Formula, Symmetry, Case, Theory, Remark, Principal ¹⁷O hyperfine value (smallest in size) [MHz], Principal ¹⁷O hyperfine value (middle in size) [MHz], Principal ¹⁷O hyperfine value (largest in size) [MHz], Core-polarization part of the isotropic ¹⁷O hyperfine coupling [MHz]
beta-Ga2O3, C2/m, "Fe on Ga's site next to Li on Ga's site, charge -1, spin 2, on the Ga site with 4 O at a mean 1.84 Å and the Ga site with 6 O at a mean 2.00 Å, about C1 symmetry, nucleus: O with 3 Ga at 1.88 to 2.09 Å and 1 Fe at 2.01 Å, 2.01 Å from the atom with the most spin", HSE06, -, -6.89, -8.23, -13.6, 1.31
antiferrodistortive SrTiO3, -, "cobalt substituting for titanium, charge -2, spin 3/2, about Ci symmetry, nucleus: O with 1 Ti at 1.81 Å, 1 Co at 2.05 Å and 4 Sr at 2.70 to 2.79 Å, 2.05 Å from the atom with the most spin, mean of 6 alike", HSE06, some of the distortion may be the host's own, -13.3, -14.2, -20.1, 1.44
monoclinic ZrO2, -, "chlorine–vacancy defect pair (Cl_{O}–Vac_{O}), charge +2, spin 1/2, on the O site with 3 Zr at a mean 2.09 Å and the O site with 3 Zr at a mean 2.09 Å, about C1 symmetry, nucleus: O with 4 Zr at 2.08 to 2.33 Å, 5.63 Å from the atom with the most spin", HSE06, -, -6.59, -6.62, -9.80, 0.62
wurtzite ZnO, "P63mc, No. 186", "ruthenium substituting for zinc, charge 0, spin 2, about Cs symmetry, nucleus: O with 4 Zn at 1.98 to 1.99 Å, 3.11 Å from the atom with the most spin", HSE06, -, -3.67, -3.68, -6.12, 0.35
zircon-type HfSiO4, -, "nickel substituting for hafnium, charge -1, spin 3/2, about Cs symmetry, nucleus: O with 1 Si at 1.62 Å, 1 Ni at 1.99 Å and 1 Hf at 2.20 Å, 1.99 Å from the atom with the most spin", HSE06, -, -20.8, -21.1, -36.3, 3.32
alpha-Al2O3, -, "carbon–chlorine defect pair (C_{Al}–Cl_{O}), charge +1, spin 1/2, about C1 symmetry, nucleus: O with 1 C at 1.41 Å and 3 Al at 1.90 to 2.17 Å, 1.41 Å from the atom with the most spin", HSE06, -, -18.6, -21.0, -54.4, 6.53
cubic Y2O3, -, "nitrogen–vacancy defect pair (N_{O}–Vac_{O}), charge +2, spin 1/2, about C1 symmetry, nucleus: O with 4 Y at 2.22 to 2.42 Å, 4.16 Å from the atom with the most spin", HSE06, -, -1.27, -1.34, -8.21, 1.90
tetragonal GeO2, -, "copper substituting for germanium, charge +1, spin 2, about C2v symmetry, nucleus: O with 3 Ge at 1.89 to 1.90 Å, 3.43 Å from the atom with the most spin, mean of 4 alike", HSE06, -, 0.59, 0.83, -3.54, 1.11
A-type La2O3, -, "antimony substituting for lanthanum, charge -1, spin 1/2, about Cs symmetry, nucleus: O with 1 Sb at 2.16 Å and 3 La at 2.34 to 2.48 Å, 2.16 Å from the atom with the most spin, mean of 2 alike", HSE06, this charge is never the stable one, -14.1, -14.6, -52.1, 10.2
zircon-type ZrSiO4, -, "fluorine–lanthanum defect pair (F_{O}–La_{Zr}), charge +1, spin 1/2, about C1 symmetry, nucleus: O with 1 Si at 1.65 Å and 1 Zr at 2.11 Å, with the most spin", HSE06, the defect's images may have set the spin's place, 30.9, 31.9, -238, 76.0
HfO2, "Pca21, No. 29", "silicon–vacancy defect pair (Si_{Hf}–Vac_{O}), charge -1, spin 1/2, on the O site with 3 Hf at a mean 2.10 Å, about C1 symmetry, nucleus: O with 3 Hf at 2.08 to 2.12 Å, 2.73 Å from the atom with the most spin", HSE06, the electron may be partly the host's own, -25.6, -25.7, -36.2, 2.31
HfZrO4, Pc, "W on Hf's site next to interstitial H, polar orthorhombic phase, Hf and Zr in alternate (001) planes, charge 0, spin 1/2, about C1 symmetry, nucleus: O with 1 Hf at 2.10 Å, 1 H at 2.11 Å, 2 Zr at 2.15 to 2.26 Å and 1 W at 2.22 Å, 2.22 Å from the atom with the most spin", HSE06, -, 0.17, 5.51, 9.23, -0.29
quartz (SiO2), "P3221, No. 154", "arsenic–gallium defect pair (As_{Si}–Ga_{Si}), charge -1, spin 1/2, about C1 symmetry, nucleus: O with 1 As at 1.69 Å and 1 Ga at 1.82 Å, 1.69 Å from the atom with the most spin", HSE06, this charge is never the stable one, -30.6, -30.9, -50.5, 3.48
rutile TiO2, -, "manganese substituting for titanium, charge +1, spin 2, about C1 symmetry, nucleus: O with 1 Mn at 1.89 Å and 2 Ti at 1.92 to 2.05 Å, 1.89 Å from the atom with the most spin, mean of 4 alike", HSE06, "a lower, rearranged state exists", -1.24, 5.12, -7.04, 1.37
bixbyite In2O3, "Ia-3, No. 206", "vanadium substituting for indium, charge +1, spin 1/2, on the In site with 6 O at a mean 2.19 Å, about C2 symmetry, nucleus: O with 1 V at 1.92 Å and 3 In at 2.26 to 2.31 Å, 1.92 Å from the atom with the most spin, mean of 2 alike", HSE06, -, 4.77, -6.87, 7.21, -0.12
rock salt MgO, -, "fluorine–vacancy defect pair (F_{O}–Vac_{Mg}), charge +1, spin 1, about Cs symmetry, nucleus: O with 5 Mg at 2.13 to 2.24 Å, 2.96 Å from the atom with the most spin", HSE06, "HSE06, which gave the structure, may spread the hole too far", 31.8, 33.0, -132, 46.4
cassiterite (SnO2), -, "scandium substituting for tin, charge 0, spin 1/2, about Cs symmetry, nucleus: O with 2 Sn at 2.16 to 2.18 Å and 1 Sc at 2.26 Å, with the most spin", HSE06, -, 77.6, 80.2, -309, 111
InGaZnO4, P2/m, "N on O's site next to a vacancy of In, Ga and Zn ordered in rows, charge -1, spin 1/2, on the In site with 6 O at a mean 2.19 Å and the O site with 1 Ga and 3 In at a mean 2.15 Å, about C1 symmetry, nucleus: O with 1 N at 1.35 Å, 1 Zn at 2.10 Å and 1 In at 2.31 Å, part of the defect, 1.35 Å from the atom with the most spin", HSE06, this charge is never the stable one, 10.8, 14.2, -124, 37.2